DFT results

tetragonal MnBeZn2O4 [I-42m], -2.4% uniaxial strain parallel to [110]; r²SCAN+rVV10; largest local spin magnetic moment μ_spin: 4.148 Bohr magnetons; E_strained − E_unstrained: 2.656 meV atom⁻¹; tension-positive uniaxial stress: -3.362 GPa
monoclinic Ba2CuNiO4 [C2/m], biaxial ε∥ = -3%, (001) plane; LDA+U; largest local spin magnetic moment μ_spin: 0.575 Bohr magnetons
rhombohedral CdRhF6 [R-3]; HISS; largest local spin magnetic moment μ_spin: 0.720 Bohr magnetons
triclinic TiAgF6 [P-1], biaxial ε∥ = +0.5%, (001) plane; r2SCAN; largest local spin magnetic moment μ_spin: 0.648 Bohr magnetons